Simulation summary

Q: What does r2SCAN+rVV10//rev-vdW-DF2 give for COOH adsorbed on Rh(211) precovered with 1.7 hfac per nm² (1.78 nm² cell, hfac: hexafluoroacetylacetonate) (remark: the same calculation in rev-vdW-DF2 missed its lab check on clean surfaces; the layer has a lower arrangement that the search missed; the search may have missed a lower arrangement of the layer; the slab's lower magnetic state isn't used; the clean surface's cell may differ in width)?
A: The change in adsorption energy relative to the clean surface (positive = weaker binding) is -0.25 eV.

Task: estimate the r2SCAN+rVV10//rev-vdW-DF2 result for WCl₆_ad on the Si termination of tetragonal WSi₂(112) already bearing H adatoms at an areal density of 7.2 nm⁻² (supercell area of 1.24 nm²) (remark: the same calculation in rev-vdW-DF2 missed its lab check on clean surfaces; the layer rearranges into a higher form than its reference, and a lower one may exist; a ligand has nearly left the adsorbed molecule; an adsorbed state may be short-lived).
Answer: change in adsorption energy relative to the clean surface (positive = weaker binding) 0.36 eV

Q: What does r2SCAN+rVV10//rev-vdW-DF2 give for Si3H8 adsorbed on Si-terminated NbSi2(10-12) precovered with 7.8 CH3O per nm² (1.53 nm² cell) (remark: the same calculation in rev-vdW-DF2 missed its lab check on clean surfaces; the surface itself rearranges; an adsorbed state may be short-lived; it may split as it lands; it binds differently on the clean surface)?
A: The change in adsorption energy relative to the clean surface (positive = weaker binding) is 1.24 eV.

Q: What does RPBE//rev-vdW-DF2 give for Al(CH3)2Cl adsorbed on Al-terminated θ-CuAl2(001) precovered with 3.8 (Cp) per nm² (1.83 nm² cell) (remark: the same calculation in rev-vdW-DF2 missed its lab check on clean surfaces; the surface itself rearranges; an adsorbed state may be short-lived; the search may have missed a lower arrangement of the layer; the clean surface's cell may differ in width; it binds differently on the clean surface)?
A: The change in adsorption energy relative to the clean surface (positive = weaker binding) is 0.50 eV.

Task: estimate the RPBE//rev-vdW-DF2 result for H₂ adsorption on the Ru/Si-terminated CsCl-type RuSi(110) surface bearing 6.2 P per nm² (supercell area of 0.97 nm²) (remark: the same calculation in rev-vdW-DF2 missed its lab check on clean surfaces; it binds differently on the clean surface).
Answer: change in adsorption energy relative to the clean surface (positive = weaker binding) 0.17 eV

Q: What does r2SCAN+rVV10//rev-vdW-DF2 give for CH₃C(CH₂)NC on the Ni/Si-terminated NiSi(111) surface at an initial Si adatom coverage of 13.0 nm⁻² (supercell area of 1.16 nm²) (remark: the same calculation in rev-vdW-DF2 missed its lab check on clean surfaces; the surface itself rearranges; the clean surface was searched harder than the layer)?
A: The change in adsorption energy relative to the clean surface (positive = weaker binding) is 1.07 eV.

Task: estimate the RPBE//rev-vdW-DF2 result for (CH₃)₃CNH₂ adsorbed on Ir(111) with a precoverage of 7.8 NH nm⁻² (supercell area of 1.03 nm²) (remark: the same calculation in rev-vdW-DF2 missed its lab check on clean surfaces; the layer has a lower arrangement that the search missed; it binds differently on the clean surface).
Answer: change in adsorption energy relative to the clean surface (positive = weaker binding) 0.48 eV

Q: What does rev-vdW-DF2 give for N₂H₄ adsorbed on Ru(0001) precovered with 1.3 cod per nm² (1.59 nm² cell, cod: 1,5-cyclooctadiene) (remark: this method missed its lab check on clean surfaces; the clean surface's cell may differ in width)?
A: The change in adsorption energy relative to the clean surface (positive = weaker binding) is 0.40 eV.

Q: What does r2SCAN+rVV10//rev-vdW-DF2 give for SiH₃CH₃ on the Co/Si-terminated (100) surface of CoSi at an initial PF₃ coverage of 4.3 nm⁻² (supercell area of 1.17 nm²) (remark: the same calculation in rev-vdW-DF2 missed its lab check on clean surfaces; it may split as it lands; the slab's lower magnetic state isn't used)?
A: The change in adsorption energy relative to the clean surface (positive = weaker binding) is 0.16 eV.

Task: estimate the r2SCAN+rVV10//rev-vdW-DF2 result for CHOH adsorbed on Mo(110) with a precoverage of 1.8 CH₂CHCHCH₂ nm⁻² (supercell area of 1.12 nm²) (remark: the same calculation in rev-vdW-DF2 missed its lab check on clean surfaces; an adsorbed state may be short-lived; the layer has a lower arrangement that the search missed).
Answer: change in adsorption energy relative to the clean surface (positive = weaker binding) 0.08 eV

Q: What does RPBE//rev-vdW-DF2 give for Al(CH3)2 adsorbed on Al/Ni-terminated NiAl(110) precovered with 1.2 iPr-amd per nm² (1.64 nm² cell, iPr-amd: N,N'-diisopropylacetamidinate) (remark: the same calculation in rev-vdW-DF2 missed its lab check on clean surfaces; the clean surface's cell may differ in width)?
A: The change in adsorption energy relative to the clean surface (positive = weaker binding) is 0.45 eV.

Q: What does rev-vdW-DF2 give for SiH₂I₂* on Si-terminated Mo₃Si(110) precovered with 8.9 Si*/nm² (supercell area of 1.35 nm²) (remark: this method missed its lab check on clean surfaces; an adsorbed state may be short-lived; it may split as it lands; it binds differently on the clean surface)?
A: The change in adsorption energy relative to the clean surface (positive = weaker binding) is 1.23 eV.

Task: estimate the r2SCAN+rVV10//rev-vdW-DF2 result for IrCl(CO)₃ adsorbed on Si-terminated IrSi(011) (axes b < a < c) with 10.2 H per nm² adsorbed beforehand (supercell area of 1.57 nm²) (remark: the same calculation in rev-vdW-DF2 missed its lab check on clean surfaces; the layer rearranges into a higher form than its reference, and a lower one may exist; an adsorbed state may be short-lived; it may split as it lands).
Answer: change in adsorption energy relative to the clean surface (positive = weaker binding) 0.94 eV

Q: What does RPBE//rev-vdW-DF2 give for SiH₂I₂ on Si-terminated TaSi₂(101̄2) with a preadsorbed N(CH₃)₂ density of 3.9 × 10¹⁴ cm⁻² (supercell area of 1.53 nm²) (remark: the same calculation in rev-vdW-DF2 missed its lab check on clean surfaces; an adsorbed state may be short-lived; it may split as it lands; it binds differently on the clean surface)?
A: The change in adsorption energy relative to the clean surface (positive = weaker binding) is 0.21 eV.

Task: estimate the optB88-vdW//rev-vdW-DF2 result for a TiBr₄ surface species on the silicon termination of C54-TiSi₂(111) with N(CH₃)₂ preadsorbed at an areal density of 3.7 nm⁻² (supercell area of 1.36 nm²) (remark: the same calculation in rev-vdW-DF2 missed its lab check on clean surfaces; an adsorbed state may be short-lived; it binds differently on the clean surface).
Answer: change in adsorption energy relative to the clean surface (positive = weaker binding) 0.07 eV